Calculated properties

compound & symmetry & case & theory & result \\
\hline
TiNb$_3$S$_8$ & P2/m, monoclinic & - & r²SCAN & ratio of the second-greatest to the greatest of the three principal plasma energies 0.45; share of sunlight that a flat surface absorbs 56 %; plasmonic quality −ε1/ε2 at 1064 nm 0.10; reflectance at 1064 nm 50 %; contrast of the reflectance between polarisations at 1064 nm 39 points \\
Ca$_2$MgC$_3$O$_9$ & Cc, monoclinic & temperature: 300 & Boltzmann equation in PET-MAD, on a structure that the potential relaxed and DFT didn't & mean lattice thermal conductivity at 300 K by the Boltzmann equation in a learned potential 1.21 W/(m K); lattice thermal conductivity in its best direction at 300 K by the Boltzmann equation in a learned potential 1.47 W/(m K); lattice thermal conductivity in its worst direction at 300 K by the Boltzmann equation in a learned potential 1.09 W/(m K); ratio of the best direction's lattice thermal conductivity to the worst's at 300 K by the Boltzmann equation in a learned potential 1.35; mean lattice thermal conductivity with one isotope of each element at 300 K by the Boltzmann equation in a learned potential 1.22 W/(m K); mean width of the phonons, as a share of their frequency, at 300 K by the Boltzmann equation in a learned potential 6.10 % \\
Cs2Au6Br & P-3 & wavelength: 633, thickness: 10 & r2SCAN, from the optical spectrum & plasma energy of the free electrons 5.37 eV \\
LuHgF$_5$ & C2/c, monoclinic & - & PBE0 & net magnetic moment 0.00 μB per atom \\